| Formula | Space group | Functional | Remark | Result |
|---|---|---|---|---|
| YCuMo2O8 | P-1 | r²SCAN | - | hole effective mass (harmonic mean over directions) 2.297 mₑ; modulus of rigidity (Hill average) 45.55 GPa; isotropic Young's modulus in the Voigt–Reuss–Hill (VRH) scheme 116.9 GPa; isotropic Poisson ratio (VRH) 0.283; aggregate compressional wave velocity V_P 5.405 km/s |
| Al2CO | P-4m2 | GGA-PBEsol | - | hole effective mass (harmonic mean over directions) 0.693 mₑ; modulus of rigidity (Hill average) 92.02 GPa; isotropic Young's modulus in the Voigt–Reuss–Hill (VRH) scheme 230.6 GPa; ΔE (vs. R-3m phase) 42.64 meV per atom; isotropic Poisson ratio (VRH) 0.253 |
| SnGeS4 | I-4 | mBJ | doubtful | hole effective mass (harmonic mean over directions) 2.005 mₑ |
| YScSb2O8 | I-4m2 | LDA | doubtful | hole effective mass (harmonic mean over directions) 2.502 mₑ |
| Rb2SrPb2Se4 | C2/m | LDA | - | hole effective mass (harmonic mean over directions) 0.955 mₑ |
| ordered Ba0.25Sr0.5Ca0.25Se0.5S0.5 | P2/m | GGA-PBEsol | - | hole effective mass (harmonic mean over directions) 0.438 mₑ; modulus of rigidity (Hill average) 29.84 GPa; isotropic Young's modulus in the Voigt–Reuss–Hill (VRH) scheme 74.27 GPa; maximum zone-centre vibrational frequency of the computational cell 223.6 cm^-1; mixing enthalpy with respect to P2/m BaSr2CaSe4 and P2/m BaSr2CaS4 23.20 meV per atom; isotropic Poisson ratio (VRH) 0.244 |
| BaTiNb2O8 | P-3m1 | r²SCAN | doubtful | hole effective mass (harmonic mean over directions) 3.663 mₑ |
| Rb2BeO2 | Ibam | r²SCAN | - | hole effective mass (harmonic mean over directions) 2.682 mₑ |
| MgHg2Zn3Se6 | P3m1 | r²SCAN | - | hole effective mass (harmonic mean over directions) 0.288 mₑ |
| ordered Ge0.125Si0.875C | P-4m2 | r²SCAN | - | hole effective mass (harmonic mean over directions) 0.499 mₑ |
| Ga5Al3Sb7As | Pm | GGA-PBEsol | - | hole effective mass (harmonic mean over directions) 0.086 mₑ; maximum zone-centre vibrational frequency of the computational cell 330.3 cm^-1; mixing enthalpy with respect to Amm2 Ga5Al3Sb8 and Amm2 Ga5Al3As8 16.54 meV per atom |
| K6Ag2IBr3 | C2 | HISS | doubtful | hole effective mass (harmonic mean over directions) 1.437 mₑ |
| Li2ZnGeS2Se2 | C2 | HSE | doubtful | hole effective mass (harmonic mean over directions) 0.604 mₑ |
| Ba2AsP7 | P1 | GGA-PBEsol | doubtful | hole effective mass (harmonic mean over directions) 0.775 mₑ |
| Al4N3P | Cm | GGA-PBEsol | doubtful: the gap is so narrow that the bands may be inverted | hole effective mass (harmonic mean over directions) 0.388 mₑ |
| BaMgAsH | P3m1 | mBEEF | - | hole effective mass (harmonic mean over directions) 0.679 mₑ |